DFT results

[r2SCAN] Ca3As2 (space group R-3c), (10-14) surface: γ_surf = 0.73 J/m²
[r2SCAN] Hf15ReO32 (space group No. 1): shear modulus μ = 108 GPa, modulus of elasticity in tension = 273 GPa